Calculated properties

Formula	Symmetry	System	Functional	Remark	Result
formation of C2* and adsorbed atomic carbon from CCC* on Ru/Si-terminated RuSi(110) (structure type CsCl)	-	-	harmonic transition-state theory on rev-vdW-DF2	this method missed its lab check on barriers; the barrier may be too low, as DFT didn't follow the whole path	log10(kf/s⁻¹) at 200 °C -5.4; log10(kf/s⁻¹) at 300 °C -2.1; log10(kf/s⁻¹) at 400 °C 0.2; base-10 logarithm of the per-site reverse rate constant in s⁻¹ at 300 °C and unit coverages 0.0
the reaction RuH(PF3)3* → RuH(PF3)2* + PF3* on Al-terminated RuAl(100)	-	-	RPBE//rev-vdW-DF2	this method puts whole depositions too far uphill; an adsorbate has partly split	energy of reaction with all species adsorbed separately -1.09 eV
gas-phase dissociative ionization e⁻ + In(O)Me → InO + CH3⁺ + 2 e⁻	-	-	CCSD(T)//ωB97X-D3(BJ)	not checked against measurements	thermochemical threshold at 0 K 12.17 eV
gaseous Mn(MeCp)⁻	-	sextet, anion of: (methylcyclopentadienyl)manganese	ωB97X-D3(BJ)	-	length of the shortest bond between central Mn and ligand C 2.750 Å; max. central atom-ligand distance d(Mn-C) 2.770 Å
fragmentation of gaseous CF3CH2CH3⁺ to CH3CHCF3⁺ and a neutral H atom	-	parent molecule: 1,1,1-trifluoropropane	ωB97M-V//ωB97X-D3(BJ)	not checked against measurements	fragmentation energy at 0 K 1.52 eV
amorphous InGaZnO4 with 6.9 OH per nm²	-	surface Ga atom (bonded to 3 O, and to C of the adsorbate; 1.1 Å below the adsorbate-free surface's top heavy atom) beside intact adsorbed CF2, coverage 0.86 per nm²	r2SCAN on r2SCAN+rVV10 geometries	one small patch, and a learned potential made the glass; the surface is metastable, as it has a lower form; a bond of the surface opens	net Bader charge of the gallium atom in the ground state 1.71 e; net Bader charge of the core-ionized gallium atom, core-hole charge included 2.05 e
Al2Sc	Fd-3m	interstitial O	RPBE + defect scattering theory	not checked against measurements	residual resistivity per atomic percent in the dilute limit 25.3 μΩ cm per at.%
Hf2Ni3Si4	Cmce	r2SCAN structure, axes a < c < b	PBEsol + Boltzmann transport with a constant mean free path	not checked against measurements	transverse orbital magnetoresistance ratio averaged over three axes for field times mean free path of 100 T nm 2.0 %; transverse orbital magnetoresistance ratio averaged over three axes for field times mean free path of 1000 T nm 49 %; orbital magnetoresistance with field parallel to current (average of three axes, B times mean free path = 100 T nm) 0.79 %; orbital magnetoresistance with field parallel to current (average of three axes, B times mean free path = 1000 T nm) 16 %
lithium–nickel neutral-atom pair in isolation	-	lowest state found, impact parameter b = 0, vs. Ecm	scalar-relativistic ωB97M-V	not checked against measurements	minimum approach distance at an energy of 1 eV 1.459 Å; minimum approach distance at an energy of 3 eV 1.311 Å; minimum approach distance at an energy of 10 eV 1.035 Å; minimum approach distance at an energy of 30 eV 0.823 Å; minimum approach distance at an energy of 100 eV 0.606 Å; minimum approach distance at an energy of 300 eV 0.4175 Å
gaseous La(iPrCp)3	-	name: tris(isopropylcyclopentadienyl)lanthanum	binary-encounter-Bethe (BEB) theory on Hartree-Fock orbitals with an ωB97M-V threshold	not checked against measurements; its ionization threshold is unsure; Hartree-Fock's electronic state may differ from DFT's	Maxwellian EII rate coefficient at kT_e = 2 eV 2.8e-15 m³/s; Maxwellian EII rate coefficient at kT_e = 3 eV 1.7e-14 m³/s; Maxwellian EII rate coefficient at kT_e = 5 eV 9e-14 m³/s; Maxwellian EII rate coefficient at kT_e = 10 eV 4.3e-13 m³/s
cubic AlAs	-	Cr_Al	DD-RSH-CAM	this method missed its lab check	most positive stable charge 1 e; lowest stable charge state q -1 e
aqueous-phase ligand exchange [Co(H2O)6]²⁺ + NO3⁻ → [Co(NO3)(H2O)5]⁺ + H2O	-	ligand, in any protonation state: nitrate	r2SCAN-D4/SMD//B3LYP-D4 with 12 explicit outer waters	the same calculation in ωB97M-V/SMD missed its lab check; the method's mean absolute error on like measurements is 1.9 log units	decadic logarithm of the complexation constant at 25 °C 1.3
hydroxylated monoclinic ZrO2(-111) with 4.5 bridging OH nm⁻²	-	reaction C4H12NOSi* + H2 → C4H13NOSi + H* at a full inhibitor layer of bis(dimethylamino)dimethylsilane (bound by SiMe2(NMe2)2 + H* → SiC4H12N* + C2H7N; 2.3 per nm²), 1.33 nm² periodic slab model	optB88-vdW//r2SCAN+rVV10	r2SCAN+rVV10 missed its lab check on layers' densities and losses	energy of the adsorbed products relative to the separated reactants 1.50 eV
N_O defect in a-Ga-Zn-O (Ga/Zn = 2/1)	-	on a threefold-coordinated O site with Ga neighbors at 1.87, 1.90 and 1.94 Å in the pristine host	HSE06	a learned potential made the glass; not checked against measurements, and a related check on crystals missed; one site in one model	transition level ε(+/-) measured from the VBM 1.49 eV
surface reaction Si2Cl6(ads) → 2 SiCl3(ads) on the Si-terminated (210) face of TiSi (lattice parameters b < c < a)	-	-	harmonic transition-state theory on RPBE//rev-vdW-DF2	DFT didn't follow the whole path	base-10 logarithm of the per-site reverse rate constant in s⁻¹ at 300 °C and unit coverages -9.2; log10 of the reactive sticking probability at 300 °C -16.0
a single Co adatom on Ru(0001), with a full layer of H in fcc hollows	-	-	r2SCAN+rVV10	-	adatom–H bond length (shortest) at the lowest-barrier diffusion transition state 1.64 Å; height above the topmost atom of the clean surface at the saddle point of the lowest-barrier hop 0.98 Å; q_Bader(TS), lowest-barrier hop 0.50 e; size of the adatom's Hirshfeld spin moment at the activated state of the easiest hop 2.08 μB
amorphous SiO2 with one OH group per six Si atoms (Si36O75H6 model)	-	reaction Si-O + H2O → Si-OH + H-O of one molecule with one Si-O bond, at the saddle point for breaking a typical 1.61 Å bond between the Si under attack (4 O neighbors) and the leaving O (2 Si neighbors, bond angle 171°)	r2SCAN+rVV10	the glass is a bond-switching model	q_Bader(attacked Si) 3.26 e; net atomic charge of the leaving O from Bader analysis -1.51 e; Bader charge on the O atom of the molecule -1.39 e; AIM charge on the hydrogen atom being transferred 0.66 e
bilayer of WSSe (S-W-Se from the bottom) with its upper layer shifted 5/12 of the cell's long diagonal from AbA AbA stacking	-	sites lettered from the bottom, anions in capitals, AbA BcB is at 1/3	r2SCAN+rVV10	not checked against measurements	stacking energy relative to AbA BcB 8.98 meV per unit cell; distance from the top atomic plane of the lower layer to the bottom atomic plane of the upper layer 3.254 Å; ΔV (top vacuum − bottom vacuum) 1334.9 mV
alpha-GaN	-	P_N, charge +1, spin 1/2, about C1 symmetry, nucleus: Ga with 3 N at 1.93 Å and 1 P at 2.23 Å, 2.23 Å from the atom with the most spin	r2SCAN on HSE06 geometries	-	⁶⁹Ga quadrupole coupling constant 9.97 MHz; atomic spin population (Voronoi partitioning) -0.002 electrons
unpassivated W(110) surface	-	reaction F* + BF2* → BF3 (ligand's removal by a reducing agent's fragment; following BF3 → BF2* + F*; the grafted B is bonded to two W of the surface), 1.13 nm² simulation cell	RPBE//r2SCAN+rVV10	not checked against measurements	reaction energy to the separated products -0.20 eV; surface reaction energy excluding product desorption -0.07 eV; desorption energy of the volatile product -0.14 eV
atomic S adsorbed on fluorinated α-Al2O3(0001), with 15.3 bridging F per nm²	-	surface coverage 0.73 /nm²	HSE06-D3//r2SCAN+rVV10	not checked against measurements	E_slab+ads − E_slab − E_ads,free -0.17 eV
gas-phase reaction [CuF]2 → 2 CuF	-	-	a collision-limit estimate on r2SCAN-D4//PBE0-D3(BJ)	not checked against measurements	log₁₀ of the upper-bound high-pressure-limit rate coefficient in s⁻¹ at 200 °C -7.1; log₁₀ of the upper-bound high-pressure-limit rate coefficient in s⁻¹ at 300 °C -3.1; log₁₀ of the upper-bound high-pressure-limit rate coefficient in s⁻¹ at 400 °C -0.3
antipolar orthorhombic (Pbca) HfO2 with Gd on 6.25% of the cation sites, Si on 3.12% of the cation sites and compensating vacancies on 1.56% of the O sites	-	stress-free, one quasi-random Hf29Gd2SiO63 cell	PBEsol	not checked against measurements	shortest pseudocubic lattice parameter 5.015 Å; pseudocubic lattice parameter bpc, with apc ≤ bpc ≤ cpc 5.068 Å; longest pseudocubic lattice parameter 5.218 Å
the gas-phase silylation B(CH3)3 + Si2H6 → CH3B(CH3)SiH3 + SiH3CH3	-	-	transition-state theory with Eckart tunneling on PW6B95-D3(BJ)//ωB97X-D3(BJ)	not checked against measurements	log10 k at 100 °C (high-pressure limit, k in cm³ molecule⁻¹ s⁻¹) -37.5; log10 k at 200 °C (high-pressure limit, k in cm³ molecule⁻¹ s⁻¹) -32.7; log10 k at 300 °C (high-pressure limit, k in cm³ molecule⁻¹ s⁻¹) -29.6; log10 k at 400 °C (high-pressure limit, k in cm³ molecule⁻¹ s⁻¹) -27.4